[r2SCAN on r2SCAN+rVV10 geometries] bare α-Al2O3(0001), surface Al atom (bonded to 3 O, and to 2 Cl of the adsorbate; 0.5 Å above the adsorbate-free surface's top heavy atom) beside reacted Si2Cl6 (split into Cl5Si2 (on Al and O) and Cl (on Al)), coverage 0.73 per nm² (remark: other products may be lower): Bader charge of Al (ground state) = 2.47 e, Bader charge of Al (with the core hole, counting its charge) = 2.80 e